Computed values

[r2SCAN] low-density a-InGaZnO4 model with ρ = 4.75 g·cm⁻³, O atom (bonded to 3 In; 3.08 Å from the defect) at an O vacancy (charge 0; the missing O was bonded to 3 In; nearest metals In at 1.8 Å, In at 1.9 Å, In at 2.3 Å, Ga at 3.2 Å and Zn at 3.6 Å) (remark: not checked against measurements; a learned potential made the glass; with the core hole its sign may differ): O 1s binding energy shift in the initial-state approximation, relative to the O mean in the pristine film = -0.17 eV, O 1s binding energy shift without final-state effects, relative to the same atom in the absence of the defect = 0.10 eV